cubic Ir7Sc4Ge6 in Im-3m; GGA-PBE; net moment: 0.00 μB/atom
trigonal Bi2Cd2Rb in P-3m1; LDA; net moment: 0.00 μB/atom
monoclinic Nb2YLaO8 in C2; r²SCAN; net moment: 0.00 μB/atom
CsMnF4 in P4/mbm; r2SCAN+U; net moment: 0.00 μB/atom
trigonal BeMgBaP2 in P3m1; r²SCAN; net moment: 0.00 μB/atom
tetragonal Eu2Li2KH6 in I4/mmm; r²SCAN; net moment: 1.36 μB/atom
trigonal Pa2BaO6 in P-3m1; r2SCANh; net moment: 0.00 μB/atom
orthorhombic GeOsS in Pmn21; r²SCAN; net moment: 0.00 μB/atom
trigonal CuNi4LaH6 in P3m1; r²SCAN; net moment: 0.00 μB/atom
tetragonal iron(II) sulphate (FeSO4) in I-4; r2SCAN+U; net moment: 0.00 μB/atom
rhombohedral K3ScO6 in R-3c; r²SCAN; net moment: 0.00 μB/atom
cubic Ir3Pa3Sb4 in I-43d; r²SCAN; net moment: 0.00 μB/atom
rhombohedral Zn3EuLiO5 in R3m; r²SCAN (remark: the magnetic order is undecided); net moment: 0.60 μB/atom
CoS2 in Pa-3; r²SCAN; net moment: 0.33 μB/atom; vs measured: saturation moment per atom 0.28 μB (pyrite)
NaBrO4 in Cmcm; GGA-PBE; net moment: 0.00 μB/atom
orthorhombic dipotassium tetratungstate (K2W4O13) in Fmm2; r2SCAN+U; net moment: 0.00 μB/atom